Compound	Symmetry	System	Theory	Theoretical electronic band gap [eV]
WReS4	Pmmn, orthorhombic	sheet, 1 monolayer	HSE06	0.0